Calculated properties

Within HSE06@PBE, AsGa2In4P5 (Pm) (+2% biaxial strain in the (100) plane, other dimensions held) is found to have a theoretical bandgap of 0.8 eV.

Within rSCAN, Lu2O7Zr2 pyrochlore is found to have a theoretical bandgap of 2.8 eV.